Simulation summary

Within MS2, a substitutional Au impurity at the Ni site in FeCoPdNi [Pmmm] (25% Au doping) is found to have a density of states within about 0.4 eV of the Fermi energy of 0.422 states/eV per atom, a spin polarization near the Fermi level of -33.35 %, a total spin magnetic moment of the cell of 23.42 μ_B and a largest local spin magnetic moment μ_spin of 3.078 μ_B. Within DFT (LDA), Ga substituting for Ni in FePt2Ni [P4/mmm] (1 in 8) (remark: not the ground state) is found to have a density of states within about 0.4 eV of the Fermi energy of 1.001 states/eV per atom, a spin polarization near the Fermi level of -43.72 % and a largest local spin magnetic moment μ_spin of 3.014 μ_B. A substitutional Sn impurity at the Ga site in GaAlPSb [R3m] (substitution level 1/7) was studied in DFT-PBEsol, where its density of states within about 0.4 eV of the Fermi energy equals 0.153 states/eV per atom. rock-salt YBi [Fm-3m] was studied in DFT (r2SCAN), where its density of states within about 0.4 eV of the Fermi energy equals 0.110 states/eV per atom, its G_VRH equals 36.28 GPa, its E_VRH equals 90.24 GPa, its elastic constant C11 equals 139.0 GPa, its elastic constant C12 equals 18.51 GPa and its elastic constant C44 equals 25.50 GPa. Within DFT (LDA), a substitutional Ga impurity at the Si site (site 1 of 2) in CoPtGeSi [Pm] (12.5% Ga doping) is found to have a density of states within about 0.4 eV of the Fermi energy of 0.364 states/eV per atom. Within DFT (LDA), a substitutional S impurity at the N site in Ca2InN [P21/m] (substitution level 1/8) is found to have a density of states within about 0.4 eV of the Fermi energy of 0.258 states/eV per atom. Within DFT-PBEsol, Ti4NbN5 [R-3m] is found to have a density of states within about 0.4 eV of the Fermi energy of 0.415 states/eV per atom. Within DFT-PBEsol, a substitutional Ag impurity at the Pd site in ThPd4Al8 [C2/m] (substitution level 1/8) is found to have a density of states within about 0.4 eV of the Fermi energy of 0.331 states/eV per atom. A neutral vacancy on the Al sublattice in Al2NP [R-3m] (calculated in a cell of 28 atoms) was studied in TPSS, where its density of states within about 0.4 eV of the Fermi energy equals 0.129 states/eV per atom. AuCu3-type MgPd3 was studied in r2SCAN+SOC, where its density of states within about 0.4 eV of the Fermi energy equals 0.767 states/eV per atom. Within DFT (r2SCAN), a substitutional Ga impurity at the Ge site in TiVSiGe [Pm] (-0.8% biaxial strain in the (010) plane (indexed on the ordered cell), 1 in 6) is found to have a density of states within about 0.4 eV of the Fermi energy of 0.615 states/eV per atom. Within LDA (VWN), BaIn2Al2 [Imm2] is found to have a density of states within about 0.4 eV of the Fermi energy of 0.298 states/eV per atom.